Relaxed structures from a DFT study of an ordered monolayer of the phosphonic acid C18H39O3P (R-PO(OH)2 → RPO3H* + H*, R = octadecyl, H* on a surface anion) on bare β-Ga2O3(010)

They can include metastable forms, forms that only their symmetry keeps from distorting, and reference structures, such as a clean host or a free molecule. Many lattices were held, and may come from another functional. Learned potentials proposed many of the starting structures, and made any amorphous part.

A slab (36 C, 24 Ga, 78 H, 42 O and 2 P atoms), relaxed in rev-vdW-DF2 with the first 20 atoms held:
182
Lattice="2.8843 11.8541 0 -5.7975 0 0 0 0 54" pbc="T T F"
O -4.342 0.069 1.014
O -4.298 3.641 1.036
O -1.664 3.983 1
O -1.263 7.878 1
O 1.372 8.219 1.036
O 1.416 11.791 1.014
Ga -4.383 1.8 1.404
Ga -0.049 4.481 1.366
Ga -2.877 7.38 1.366
Ga 1.456 10.06 1.404
Ga -1.458 0.983 2.488
Ga -2.792 4.064 2.471
Ga -0.135 7.796 2.471
Ga -1.469 10.877 2.488
O 0.099 5.854 2.574
O -3.025 6.006 2.574
O 0.068 2.008 2.723
O -2.979 2.07 2.684
O 0.053 9.79 2.684
O -2.995 9.852 2.723
O -1.621 4.068 4.091
O -1.298 7.804 4.113
O 1.297 7.985 4.135
O -1.448 11.826 4.134
O -1.491 0.043 4.184
O -4.229 3.875 4.157
Ga 0.006 4.913 4.207
Ga -2.931 6.962 4.189
Ga 1.526 9.972 4.244
Ga -4.485 1.892 4.273
Ga -2.784 4.03 5.629
O -3.037 2.061 5.704
O -2.98 5.948 5.713
O 0.073 5.919 5.741
Ga -0.128 7.821 5.67
O 0.094 9.803 5.671
Ga -1.496 10.794 5.666
Ga -1.472 1.012 5.801
O 0.124 1.945 5.798
O -3.091 9.89 5.791
O -1.574 4.053 7.162
Ga -2.925 7.003 7.234
O -1.323 7.869 7.228
O 1.306 7.991 7.215
Ga 1.4 9.998 7.24
O -1.386 11.791 7.21
Ga -4.423 1.864 7.3
O -4.277 3.868 7.283
Ga 0.019 4.941 7.313
O -1.482 0.04 7.422
O -2.991 2.155 8.609
O 0.129 9.751 8.628
Ga -2.759 3.99 8.65
O -3.059 5.874 8.722
Ga -0.118 7.912 8.811
Ga -1.223 10.978 8.848
O 0.242 1.461 8.9
O -0.016 5.99 8.89
Ga -1.61 1.037 9.141
O -2.845 10.039 9.19
H -0.62 5.509 9.539
H -3.522 6.349 9.462
H -5.235 2.099 9.639
O 1.701 7.923 9.992
O -1.547 4.236 10.11
O -0.107 11.81 10.125
O -1.532 8.11 10.222
P -2.894 8.839 10.266
H -3.351 0.69 10.671
O 0.704 3.228 10.756
O -1.442 1.846 10.99
P -0.784 3.251 11.091
H -2.426 11.565 11.387
H -0.736 5.978 11.873
C -3.15 9.602 11.885
H 1.582 9.899 11.903
H -1.188 10.505 12.106
C -2.25 10.805 12.171
H -3.019 8.802 12.637
C -1.081 4.001 12.704
H 0.674 5.273 12.675
H -4.665 1.546 12.815
H -2.176 4.073 12.83
C -0.423 5.39 12.754
H -0.299 8.109 13.117
H -0.693 3.341 13.498
C -2.512 11.489 13.512
H 2.22 11.785 13.563
H -3.45 0.587 13.666
C -4.52 0.877 13.686
C -0.77 6.193 14.005
H -1.865 6.356 14.047
H 1.045 7.365 13.995
C -0.05 7.541 14.036
H -4.199 3.569 14.166
H -2.341 10.778 14.345
H 0.2 10.295 14.451
H -0.512 5.615 14.914
C -4.815 1.658 14.966
H -0.101 1.886 15.011
H -2.937 2.733 15.074
C -4.022 2.96 15.075
C -0.378 8.376 15.271
H -1.464 8.596 15.291
H 1.493 9.457 15.317
C 0.408 9.682 15.35
H -3.812 5.702 15.488
H -2.166 0.556 15.815
H -4.612 1.024 15.851
H -0.178 7.776 16.181
C -4.372 3.783 16.313
H 0.336 3.987 16.32
H -2.521 4.902 16.39
C -3.611 5.104 16.399
C 0.099 10.494 16.606
H -0.984 10.729 16.634
H 1.984 11.552 16.697
C 0.902 11.788 16.712
H -3.388 7.854 16.821
H -1.709 2.663 17.169
H -4.176 3.185 17.224
H 0.291 9.869 17.501
C -3.961 5.931 17.635
H 0.748 6.143 17.64
H -2.1 7.032 17.708
C -3.187 7.245 17.725
C -2.308 0.743 17.966
H -3.393 0.965 17.988
H -0.437 1.828 18.064
C -1.523 2.048 18.072
H -2.923 9.985 18.176
H -1.283 4.787 18.525
H -3.77 5.33 18.545
H -2.112 0.123 18.864
C -3.523 8.062 18.971
H 1.19 8.287 18.984
H -1.649 9.142 19.063
C -2.734 9.367 19.076
C -1.867 2.86 19.318
H -2.955 3.074 19.328
H -0.006 3.959 19.419
C -1.093 4.172 19.426
H -5.347 0.246 19.542
H -0.864 6.915 19.907
H -3.335 7.448 19.873
H -1.676 2.246 20.22
C -3.069 10.176 20.328
H 1.643 10.401 20.339
H -1.195 11.254 20.435
C -2.28 11.48 20.442
C -1.444 4.977 20.676
H -2.532 5.19 20.681
H 0.417 6.074 20.783
C -0.67 6.287 20.798
H -4.919 2.367 20.917
H -2.884 9.556 21.225
H -0.377 8.997 21.288
H -1.257 4.356 21.573
C -5.508 0.434 21.693
H -0.796 0.655 21.699
H -3.64 1.524 21.797
C -4.726 1.741 21.811
C -1.011 7.078 22.061
H -2.096 7.305 22.069
H 0.865 8.143 22.21
C -0.218 8.377 22.192
H -4.488 4.497 22.3
H -2.438 11.669 22.592
H 0.083 11.125 22.659
H -0.828 6.444 22.95
C -5.064 2.538 23.071
H -0.354 2.743 23.089
H -3.201 3.665 23.198
C -4.288 3.85 23.172
C -0.579 9.195 23.432
H -1.66 9.431 23.409
C 0.229 10.488 23.546
H 1.308 10.273 23.62
H -4.858 1.913 23.96
H -4.554 4.417 24.078
H -0.422 8.576 24.335
H -0.058 11.075 24.433

A slab (36 C, 24 Ga, 78 H, 42 O and 2 P atoms), relaxed in rev-vdW-DF2 with the first 20 atoms held:
182
Lattice="2.8843 11.8541 0 -5.7975 0 0 0 0 54" pbc="T T F"
O -4.342 0.069 1.014
O -4.298 3.641 1.036
O -1.664 3.983 1
O -1.263 7.878 1
O 1.372 8.219 1.036
O 1.416 11.791 1.014
Ga -4.383 1.8 1.404
Ga -0.049 4.481 1.366
Ga -2.877 7.38 1.366
Ga 1.456 10.06 1.404
Ga -1.458 0.983 2.488
Ga -2.792 4.064 2.471
Ga -0.135 7.796 2.471
Ga -1.469 10.877 2.488
O 0.099 5.854 2.574
O -3.025 6.006 2.574
O 0.068 2.008 2.723
O -2.979 2.07 2.684
O 0.053 9.79 2.684
O -2.995 9.852 2.723
O -1.623 4.069 4.095
O -1.29 7.806 4.116
O 1.304 7.984 4.139
O -1.443 11.831 4.127
O -1.49 0.041 4.188
O -4.228 3.877 4.153
Ga 0.006 4.911 4.206
Ga -2.923 6.962 4.189
Ga -4.488 1.896 4.271
Ga 1.532 9.971 4.251
Ga -2.786 4.03 5.635
Ga -1.475 10.789 5.648
O -3.043 2.064 5.707
O -2.969 5.947 5.714
O 0.076 5.917 5.74
Ga -0.111 7.821 5.671
O 0.112 9.798 5.688
Ga -1.481 1.01 5.806
O 0.107 1.959 5.782
O -3.072 9.884 5.787
O -1.567 4.053 7.174
Ga -2.904 6.983 7.242
O -1.298 7.847 7.235
O 1.326 7.97 7.229
O -1.413 11.811 7.18
Ga -4.454 1.888 7.289
O -4.26 3.89 7.269
Ga 0.025 4.944 7.314
Ga 1.469 9.981 7.272
O -1.516 0.035 7.43
O -3.039 2.163 8.621
O 0.163 9.744 8.642
Ga -2.735 3.984 8.667
O 0.158 1.563 8.828
O -3.024 5.869 8.75
Ga -0.098 7.9 8.812
Ga -1.216 10.938 8.768
O 0.005 5.971 8.912
O -2.84 9.944 8.976
Ga -1.665 1.036 9.134
H -3.503 6.335 9.484
H 0.506 2.141 9.598
H -0.584 5.496 9.575
O 1.697 7.931 10.024
O -0.287 11.822 10.127
O -1.543 4.181 10.166
O -1.537 8.113 10.192
P -2.887 8.857 10.181
H -3.587 0.76 10.537
O 0.679 3.132 10.84
O -1.481 1.753 10.968
P -0.815 3.155 11.136
H 1.854 10.539 11.41
C -3.073 9.896 11.633
H -2.181 10.55 11.684
H -2.915 4.854 12.197
C -1.139 3.776 12.801
H -0.431 4.617 12.92
H 1.648 8.503 12.893
C -3.268 9.166 12.963
H -3.262 3.401 13.129
C -2.571 4.26 13.063
H 0.93 11.494 13.102
H -2.395 8.519 13.163
H -0.827 2.995 13.519
H 1.448 6.267 13.628
H 0.182 10.248 14.119
C 2.345 10.168 14.107
H -2.603 10.879 14.096
C 1.034 10.956 14.062
H -1.91 5.948 14.227
C -2.651 5.129 14.32
H -3.51 1.344 14.354
C -4.031 5.745 14.552
H 1.022 4.945 14.723
H 0.15 7.978 14.948
H -1.139 0.864 15.087
H -3.391 9.635 15.073
C -1.943 0.111 15.207
H -2.348 4.544 15.21
C -3.29 0.823 15.307
H -4.091 0.07 15.438
H -3.261 7.479 15.583
H -4.981 3.009 15.695
C -4.061 6.727 15.723
C 0.395 7.442 15.887
H -0.409 6.694 16.025
H -1.181 9.7 16.242
H 1.147 11.452 16.167
H -2.568 2.592 16.321
C -3.346 1.817 16.465
C -4.707 2.49 16.635
H -3.812 6.194 16.661
H 0.315 1.716 16.791
H 1.186 9.168 16.928
H -0.551 4.708 17.024
C 0.37 8.43 17.052
C -0.96 9.169 17.189
H -1.778 8.434 17.321
H -3.081 1.295 17.405
H -2.569 11.407 17.547
H -3.95 4.243 17.649
C -4.742 3.482 17.795
C -0.292 4.179 17.963
H 0.59 7.894 17.996
H -1.085 3.42 18.109
H -0.182 10.914 18.201
H -1.903 6.416 18.34
C -0.986 10.167 18.345
C -2.326 10.886 18.493
H -3.13 10.139 18.642
H -4.483 2.955 18.734
H -1.029 1.275 18.867
H 0.484 5.918 18.987
C -0.32 5.169 19.125
C -1.66 5.886 19.282
H -0.746 9.642 19.29
H -2.463 5.138 19.425
H -4.435 0.786 19.492
C -5.234 0.034 19.645
H -3.277 8.117 19.666
C -0.778 0.745 19.807
H 1.307 11.846 19.952
H -0.077 4.638 20.066
H -2.39 2.993 20.217
H -0.88 7.629 20.297
C -1.681 6.879 20.443
C -3.022 7.593 20.609
H -2.097 11.367 20.589
H -0.003 2.489 20.825
H -3.821 6.841 20.762
C -0.8 1.734 20.971
H 1.175 9.848 21.003
C -2.144 2.441 21.145
H -2.943 1.686 21.27
H -1.431 6.348 21.382
H -3.79 4.622 21.576
H -2.234 9.339 21.609
C -3.035 8.591 21.765
H -0.544 1.202 21.907
C 1.424 9.308 21.937
H 0.621 8.559 22.078
H -1.375 4.163 22.201
C -2.17 3.404 22.331
H -0.214 11.534 22.345
C -3.515 4.106 22.517
H -4.304 3.347 22.689
H -2.779 8.065 22.705
H 0.633 6.332 22.895
H 2.211 11.035 22.97
C 1.406 10.289 23.109
H -1.913 2.851 23.256
C 0.062 10.998 23.269
H -2.731 5.867 23.491
H -0.742 10.276 23.485
C -3.525 5.117 23.664
C 0.925 5.82 23.827
H 1.654 9.745 24.04
H 0.128 5.097 24.071
H 0.082 11.734 24.089
H -3.256 4.603 24.606
H 0.951 6.574 24.63

A slab (36 C, 24 Ga, 78 H, 42 O and 2 P atoms), relaxed in rev-vdW-DF2 with the first 20 atoms held:
182
Lattice="2.8843 11.8541 0 -5.7975 0 0 0 0 54" pbc="T T F"
O -4.342 0.069 1.014
O -4.298 3.641 1.036
O -1.664 3.983 1
O -1.263 7.878 1
O 1.372 8.219 1.036
O 1.416 11.791 1.014
Ga -4.383 1.8 1.404
Ga -0.049 4.481 1.366
Ga -2.877 7.38 1.366
Ga 1.456 10.06 1.404
Ga -1.458 0.983 2.488
Ga -2.792 4.064 2.471
Ga -0.135 7.796 2.471
Ga -1.469 10.877 2.488
O 0.099 5.854 2.574
O -3.025 6.006 2.574
O 0.068 2.008 2.723
O -2.979 2.07 2.684
O 0.053 9.79 2.684
O -2.995 9.852 2.723
O -1.495 0.038 4.15
O -1.651 4.07 4.141
O -1.327 7.808 4.069
O 1.291 7.979 4.119
O -1.428 11.844 4.139
O -4.239 3.878 4.168
Ga -0.012 4.903 4.235
Ga -2.943 6.939 4.192
Ga 1.545 9.974 4.245
Ga -4.471 1.915 4.272
Ga -0.136 7.811 5.557
Ga -1.45 1.025 5.721
O -3.02 2.06 5.734
Ga -2.807 4.047 5.732
O -3.015 5.954 5.724
O 0.115 9.795 5.69
O -3.054 9.927 5.749
Ga -1.452 10.833 5.689
O 0.152 1.925 5.811
O 0.014 5.913 5.779
O -1.42 7.944 7.089
O 1.341 8.009 7.136
O -1.516 0.011 7.305
Ga -4.376 1.899 7.318
O -4.258 3.899 7.264
O -1.642 4.12 7.316
Ga -2.933 6.924 7.284
Ga 1.52 9.97 7.258
O -1.38 11.769 7.299
Ga -0.001 4.942 7.431
Ga -0.115 7.84 8.417
O -3.014 2.115 8.701
O 0.146 1.714 8.803
O 0.094 9.626 8.793
O -3.035 9.85 8.842
Ga -1.379 10.755 8.848
Ga -1.566 1.047 8.874
Ga -2.795 4.01 8.92
O -3.038 6.009 8.909
O 0.12 6.133 8.893
H -4.02 6.059 9.17
H 2.213 10.149 9.607
H -5.224 1.766 9.688
O -1.241 3.876 10.124
O -4.404 4.107 10.101
O -1.727 0.003 10.402
O -1.366 11.503 10.524
P 0.093 3.894 10.886
P -2.989 0.122 11.355
O 0.226 2.472 11.581
H -4.596 2.137 11.75
H -0.45 6.052 11.688
O -3.239 1.493 11.922
H -3.768 5.806 12.058
C -0.025 5.154 12.171
H 0.891 9.983 12.274
C 0.19 10.745 12.661
C 1.317 5.475 12.836
H -0.779 10.244 12.834
H -0.597 0.593 12.903
H -0.771 4.793 12.904
H -4.046 4.557 13.275
H 0.668 7.435 13.487
H -2.614 7.355 13.611
C -0.784 0.146 13.894
C 1.197 6.558 13.91
H -2.937 11.203 14.03
C 0.691 11.399 13.955
H -4.605 2.091 14.142
H -2.899 0.349 14.208
C -3.245 7.008 14.455
H -1.299 2.068 14.693
H 0.562 6.193 14.742
H 0.63 10.663 14.777
H -2.715 6.14 14.892
C -0.622 1.235 14.96
H 1.906 8.979 15.043
C -4.998 1.766 15.122
H -1.334 8.843 15.161
H -3.047 3.779 15.374
H -4.345 0.938 15.455
C -3.351 8.124 15.492
H 0.271 3.755 15.802
H -0.979 0.851 15.939
C -1.998 8.604 16.016
C -4.886 2.911 16.129
C -3.452 3.405 16.335
H 1.823 7.784 16.343
H -2.435 10.698 16.33
H -2.811 2.548 16.615
H -1.5 7.778 16.559
H -1.457 5.361 16.741
C -2.095 9.83 16.926
H 0.059 10.073 16.897
H 0.501 2.579 17.105
H -3.949 5.362 17.126
H -3.554 0.46 17.441
C -3.329 4.488 17.407
C -0.774 10.163 17.621
C -1.892 4.94 17.671
H -2.878 9.663 17.693
H -1.272 4.059 17.918
H 0.063 6.928 18.171
C -0.725 11.559 18.247
H -3.761 4.103 18.353
H -0.577 9.403 18.4
H -1.674 1.807 18.595
H -2.41 6.844 18.571
C -1.776 5.965 18.799
H 1.353 11.239 18.757
H -1.668 11.765 18.793
C -0.344 6.427 19.073
H 0.301 5.545 19.244
C 0.462 11.73 19.197
C -2.062 1.328 19.514
H 1.494 8.493 19.61
H -2.198 5.525 19.724
H -2.972 1.896 19.794
H 0.152 3.046 19.793
H -0.944 8.211 20.146
H 0.253 11.184 20.138
C -0.235 7.369 20.271
H -0.228 0.679 20.455
C 1.17 7.922 20.504
C -1.02 1.436 20.628
H -3.913 7.083 20.604
C -0.359 2.808 20.747
H -1.131 3.591 20.883
H -3.859 4.363 20.999
H -2.867 10.002 21.033
H -0.567 6.835 21.183
H -1.488 1.164 21.594
C 1.263 8.82 21.737
H 0.511 9.626 21.658
H -4.425 2.041 21.789
C 0.651 2.876 21.892
C -3.153 9.438 21.945
C -4.376 4.192 21.964
H 0.711 5.033 22.08
H -2.402 8.633 22.053
H -2.15 5.779 22.193
H -1.415 11.542 22.42
H 0.983 8.234 22.637
H 0.127 2.702 22.852
H -2.621 3.41 22.959
C -3.35 4.233 23.097
H 1.97 11.173 23.051
C -2.602 5.564 23.179
C -3.073 10.37 23.155
C -1.69 10.996 23.343
H -3.329 6.377 23.362
H -0.941 10.191 23.455
H -3.855 4.033 24.062
H -0.764 4.804 24.078
H -3.349 9.809 24.07
C -1.518 5.59 24.255
H -0.992 6.559 24.278
C -4.493 0.084 24.543
H -5.231 0.899 24.457
H -3.496 0.544 24.632
H -1.947 5.417 25.256
H -1.816 11.4 25.482

A slab (24 Ga and 36 O atoms), relaxed in rev-vdW-DF2 with the first 20 atoms held:
60
Lattice="2.8843 11.8541 0 -5.7975 0 0 0 0 54" pbc="T T F"
O -4.342 0.069 1.014
O -4.298 3.641 1.036
O -1.664 3.983 1
O -1.263 7.878 1
O 1.372 8.219 1.036
O 1.416 11.791 1.014
Ga -4.383 1.8 1.404
Ga -0.049 4.481 1.366
Ga -2.877 7.38 1.366
Ga 1.456 10.06 1.404
Ga -1.458 0.983 2.488
Ga -2.792 4.064 2.471
Ga -0.135 7.796 2.471
Ga -1.469 10.877 2.488
O 0.099 5.854 2.574
O -3.025 6.006 2.574
O 0.068 2.008 2.723
O -2.979 2.07 2.684
O 0.053 9.79 2.684
O -2.995 9.852 2.723
O -1.622 4.038 4.073
O -1.346 7.832 4.055
O 1.281 8.014 4.135
O -1.498 0.047 4.175
O -4.253 3.85 4.158
Ga -0.009 4.909 4.217
Ga -2.963 6.954 4.199
Ga 1.545 10.001 4.218
O -1.425 11.811 4.174
Ga -4.494 1.869 4.308
Ga -2.806 4.004 5.591
Ga -0.181 7.828 5.552
O -3.057 2.024 5.747
O -2.949 5.937 5.704
O 0.045 5.948 5.726
O 0.091 9.824 5.707
Ga -1.51 0.99 5.809
O -3.034 9.964 5.754
Ga -1.462 10.924 5.812
O 0.149 1.78 5.864
O -4.283 3.919 7.126
O -1.554 4.011 7.082
O -1.348 7.967 7.143
O 1.442 7.953 7.119
Ga 1.476 9.894 7.125
Ga -2.833 6.857 7.329
Ga -0.012 4.975 7.368
O 1.274 11.799 7.435
Ga -4.561 1.958 7.501
O -1.483 11.775 7.529
Ga 0.018 7.732 8.449
Ga -2.863 4.175 8.46
O -3.011 2.38 8.804
O 0.402 9.533 8.78
Ga -0.241 11.275 8.821
O 0.072 2.247 8.917
O -2.908 5.919 8.881
O 0.02 6.002 8.884
Ga -1.443 1.423 9.205
O -2.255 0.15 10.211

A slab (18 C, 24 Ga, 39 H, 39 O and 1 P atoms), relaxed in rev-vdW-DF2 with the first 20 atoms held:
121
Lattice="2.8843 11.8541 0 -5.7975 0 0 0 0 54" pbc="T T F"
O -4.342 0.069 1.014
O -4.298 3.641 1.036
O -1.664 3.983 1
O -1.263 7.878 1
O 1.372 8.219 1.036
O 1.416 11.791 1.014
Ga -4.383 1.8 1.404
Ga -0.049 4.481 1.366
Ga -2.877 7.38 1.366
Ga 1.456 10.06 1.404
Ga -1.458 0.983 2.488
Ga -2.792 4.064 2.471
Ga -0.135 7.796 2.471
Ga -1.469 10.877 2.488
O 0.099 5.854 2.574
O -3.025 6.006 2.574
O 0.068 2.008 2.723
O -2.979 2.07 2.684
O 0.053 9.79 2.684
O -2.995 9.852 2.723
O -1.499 0.032 4.145
O -4.223 3.869 4.147
O -1.603 4.046 4.077
O -1.323 7.814 4.078
O 1.295 7.993 4.15
Ga 0.015 4.918 4.216
Ga -2.942 6.945 4.216
O -1.431 11.824 4.155
Ga -4.477 1.886 4.264
Ga 1.552 9.972 4.268
Ga -2.774 4.028 5.59
Ga -0.157 7.837 5.598
Ga -1.465 1.011 5.716
O -3.038 2.047 5.729
O -2.974 5.932 5.741
O 0.045 5.933 5.74
O 0.108 9.815 5.733
Ga -1.465 10.851 5.738
O 0.146 1.898 5.795
O -3.076 9.962 5.805
O -1.522 3.946 7.12
O -1.404 7.914 7.129
O -4.287 3.884 7.187
O 1.348 7.98 7.198
O -1.532 0.051 7.327
Ga -4.43 1.901 7.322
Ga 1.493 9.96 7.332
Ga -0.007 4.99 7.375
Ga -2.926 6.883 7.375
O -1.399 11.807 7.358
Ga -2.839 4.136 8.472
Ga -0.096 7.734 8.496
Ga -1.563 1.138 8.849
O -2.997 2.299 8.798
O 0.061 9.573 8.81
O 0.126 1.961 8.892
O -2.927 5.875 8.901
O -0.01 5.987 8.908
O -3.057 9.892 8.901
Ga -1.375 10.73 8.906
H -5.132 1.534 9.615
H 2.194 10.226 9.661
O -1.673 0.003 10.289
O -4.205 0.054 10.327
P -2.918 0.024 11.306
H -3.454 2.349 11.34
H -0.838 1.996 11.51
H -2.025 4.244 11.667
H 0.476 4.098 11.769
C -2.928 1.683 12.045
H -0.53 6.359 12.039
O 0.008 10.723 12.225
C -1.525 2.242 12.34
H -3.841 6.235 12.33
C -1.523 3.76 12.532
C -0.114 4.334 12.679
H 0.907 8.483 12.737
C -0.095 5.844 12.918
H -3.54 1.632 12.961
H -1.103 1.742 13.229
C 1.301 6.399 13.208
H -2.414 8.32 13.196
H -2.13 4.029 13.416
H 0.396 3.825 13.521
C 1.288 7.881 13.582
H 2.268 10.505 13.636
H -0.762 6.081 13.77
H -4.047 5.816 14.038
C -3.146 8.418 14.023
H -1.061 10.173 14.264
H -5.093 0.565 14.35
H 0.562 8.037 14.403
C -3.191 9.877 14.482
H -2.758 7.788 14.847
H -2.642 0.368 14.868
H -3.801 2.642 15.008
C -1.849 10.397 15.003
C -4.74 0.05 15.268
H 1.831 9.989 15.265
H -1.312 2.485 15.39
H -2.481 4.734 15.573
C -3.374 0.618 15.66
C -3.387 2.13 15.901
H 0.024 4.587 15.855
H -1.577 9.86 15.934
H -1.077 6.832 16.039
H -5.484 0.296 16.051
C -2.011 2.719 16.217
H 1.435 6.685 16.395
C -2.028 4.231 16.45
H -3.01 0.107 16.572
H -4.087 2.366 16.725
C -0.642 4.824 16.708
C -0.652 6.337 16.931
H -1.593 2.215 17.11
C 0.736 6.909 17.218
H -2.693 4.463 17.304
H 0.708 8.003 17.342
H -0.19 4.326 17.589
H -1.337 6.578 17.766
H 1.162 6.474 18.138

A slab (18 C, 24 Ga, 39 H, 39 O and 1 P atoms), relaxed in rev-vdW-DF2 with the first 20 atoms held:
121
Lattice="2.8843 11.8541 0 -5.7975 0 0 0 0 54" pbc="T T F"
O -4.342 0.069 1.014
O -4.298 3.641 1.036
O -1.664 3.983 1
O -1.263 7.878 1
O 1.372 8.219 1.036
O 1.416 11.791 1.014
Ga -4.383 1.8 1.404
Ga -0.049 4.481 1.366
Ga -2.877 7.38 1.366
Ga 1.456 10.06 1.404
Ga -1.458 0.983 2.488
Ga -2.792 4.064 2.471
Ga -0.135 7.796 2.471
Ga -1.469 10.877 2.488
O 0.099 5.854 2.574
O -3.025 6.006 2.574
O 0.068 2.008 2.723
O -2.979 2.07 2.684
O 0.053 9.79 2.684
O -2.995 9.852 2.723
O -4.223 3.868 4.147
O -1.604 4.047 4.076
O -1.323 7.815 4.079
O 1.296 7.993 4.148
O -1.431 11.825 4.15
O -1.499 0.034 4.151
Ga 0.014 4.917 4.216
Ga -2.941 6.945 4.216
Ga -4.479 1.886 4.265
Ga 1.552 9.973 4.268
Ga -2.774 4.027 5.592
Ga -0.154 7.837 5.597
Ga -1.466 1.006 5.731
O -3.037 2.044 5.73
O -2.97 5.933 5.741
O 0.048 5.933 5.739
O 0.11 9.814 5.732
Ga -1.464 10.85 5.728
O 0.145 1.895 5.797
O -3.076 9.964 5.804
O -1.52 3.946 7.118
O -1.4 7.918 7.13
O -4.281 3.882 7.183
O 1.357 7.98 7.195
Ga -4.427 1.9 7.321
Ga 1.5 9.958 7.334
O -1.402 11.804 7.343
O -1.534 0.049 7.352
Ga -0.003 4.985 7.371
Ga -2.919 6.88 7.376
Ga -2.836 4.133 8.474
Ga -0.086 7.731 8.492
O -2.993 2.298 8.8
O 0.078 9.571 8.812
Ga -1.558 1.133 8.883
O 0.123 1.976 8.883
O -2.921 5.872 8.903
O -0.001 5.985 8.901
O -3.044 9.885 8.902
Ga -1.364 10.721 8.882
H -5.124 1.578 9.613
H 2.22 10.199 9.677
O -4.159 0.063 10.27
O -1.622 0.071 10.385
P -2.935 0.021 11.319
H -2.584 2.368 11.379
H -4.103 4.11 11.59
H -5.184 1.804 11.681
H -0.772 3.933 11.901
H 0.258 6.217 11.974
C -3.043 1.659 12.091
O -0.049 10.693 12.204
C -4.458 2.149 12.44
H -2.212 6.135 12.355
C -4.513 3.677 12.527
C -0.121 4.233 12.748
H -1.149 8.397 12.663
C -0.143 5.754 12.898
H -2.392 1.64 12.98
C -1.529 6.324 13.207
H -3.616 8.229 13.203
H -3.845 4.027 13.335
H -4.788 1.696 13.39
C -1.506 7.818 13.535
H -2.553 10.447 13.52
H -0.562 3.769 13.653
H 0.552 6.042 13.71
C -2.858 8.363 14
H -1.956 5.772 14.069
H -0.931 0.502 14.289
H -0.757 7.998 14.331
H 0.84 10.092 14.306
C -2.816 9.838 14.406
H -3.344 0.294 14.919
H -3.211 7.76 14.861
H -2.205 2.58 15.004
C 1.663 10.343 14.997
H -1.994 9.993 15.132
C -1.228 0.001 15.234
H -4.681 2.383 15.498
H -3.517 4.643 15.553
C -2.584 0.555 15.681
C -2.579 2.068 15.915
H -0.213 4.482 15.925
H -0.452 0.273 15.975
H 0.888 6.738 15.967
H 1.458 9.818 15.951
C -3.946 2.65 16.281
H -1.615 6.593 16.379
C -3.936 4.169 16.463
H -2.904 0.043 16.61
H -1.849 2.316 16.709
C 0.479 4.763 16.743
C 0.484 6.286 16.891
H -4.314 2.17 17.209
C -0.903 6.863 17.176
H -0.879 7.963 17.243
H -3.246 4.438 17.286
H 0.061 4.305 17.661
H 1.183 6.572 17.699
H -1.307 6.475 18.125

A slab (18 C, 24 Ga, 39 H, 39 O and 1 P atoms), relaxed in rev-vdW-DF2 with the first 20 atoms held:
121
Lattice="2.8843 11.8541 0 -5.7975 0 0 0 0 54" pbc="T T F"
O -4.342 0.069 1.014
O -4.298 3.641 1.036
O -1.664 3.983 1
O -1.263 7.878 1
O 1.372 8.219 1.036
O 1.416 11.791 1.014
Ga -4.383 1.8 1.404
Ga -0.049 4.481 1.366
Ga -2.877 7.38 1.366
Ga 1.456 10.06 1.404
Ga -1.458 0.983 2.488
Ga -2.792 4.064 2.471
Ga -0.135 7.796 2.471
Ga -1.469 10.877 2.488
O 0.099 5.854 2.574
O -3.025 6.006 2.574
O 0.068 2.008 2.723
O -2.979 2.07 2.684
O 0.053 9.79 2.684
O -2.995 9.852 2.723
O -4.222 3.862 4.146
O -1.608 4.043 4.078
O -1.316 7.818 4.076
O 1.301 7.997 4.147
O -1.503 0.038 4.155
Ga 0.013 4.909 4.214
Ga -2.934 6.95 4.213
O -1.431 11.824 4.152
Ga -4.475 1.883 4.259
Ga 1.546 9.977 4.269
Ga -2.777 4.037 5.596
Ga -0.142 7.827 5.594
Ga -1.463 0.994 5.746
O -3.033 2.039 5.74
O -2.974 5.941 5.737
O 0.041 5.918 5.735
O 0.106 9.826 5.738
Ga -1.468 10.852 5.735
O 0.145 1.89 5.79
O -3.088 9.983 5.806
O -1.527 3.948 7.13
O -1.403 7.904 7.102
O -4.269 3.901 7.166
O 1.307 7.964 7.165
Ga -4.423 1.915 7.299
Ga 1.492 9.95 7.347
O -1.51 0.056 7.395
Ga -0.007 4.989 7.378
Ga -2.94 6.904 7.368
O -1.398 11.814 7.364
Ga -2.843 4.14 8.48
Ga -0.121 7.746 8.485
O -2.972 9.629 8.749
O 0.089 2.143 8.81
O -3.027 2.29 8.825
O 0.073 9.594 8.839
Ga -1.545 1.191 8.887
O -2.948 5.886 8.891
O -0.026 5.998 8.912
Ga -1.419 10.687 8.865
H -5.158 1.814 9.564
H -3.334 9.593 9.708
O -1.839 11.809 10.29
O -1.451 0.323 10.496
H -2.066 4.228 11.202
P 2.67 11.463 11.174
H -4.579 4.319 11.28
O -3.342 9.98 11.302
H -3.72 1.952 11.385
H -2.877 6.546 11.428
H -0.435 2.403 11.824
H -0.424 6.422 11.856
C -2.587 4.515 12.143
C -4.016 3.969 12.169
C -4.109 2.445 12.293
C -2.513 6.032 12.335
H -1.378 8.671 12.425
C 0.253 1.999 12.589
C 0.042 0.48 12.723
C -1.116 6.53 12.714
H -2.013 4.026 12.955
H -4.534 4.422 13.037
H -3.455 2.106 13.122
H 1.025 8.377 13.106
H -3.21 6.305 13.151
C -1.106 7.969 13.236
H -2.024 11.848 13.237
H -0.862 0.267 13.316
H -0.062 2.47 13.537
H -0.715 5.87 13.512
H -0.06 10.514 13.781
C 0.225 8.376 13.869
H -1.907 8.07 13.995
C 0.176 9.746 14.547
H 2.305 10.074 14.514
H 0.507 7.615 14.624
H -1.893 0.379 15.117
C 1.479 10.134 15.249
H -2.57 4.068 15.294
H -0.66 9.77 15.274
H -3.934 1.992 15.485
H -3.558 6.393 15.492
H -2.26 11.83 15.461
H 0.752 4.268 15.642
H -0.648 2.227 15.67
C 1.44 11.54 15.858
H 1.719 9.389 16.032
H -1.898 6.333 16.123
C -0.069 0.231 16.258
C -2.977 4.434 16.256
C -2.923 5.961 16.282
C -4.428 2.341 16.413
C -4.388 3.87 16.442
C -0.041 1.75 16.464
H 0.749 11.559 16.722
H -2.315 4.024 17.041
H -3.819 1.938 17.245
H -3.28 6.356 17.247
H -2.615 11.569 17.164
H -0.533 2.02 17.417
H 0.985 4.24 17.395
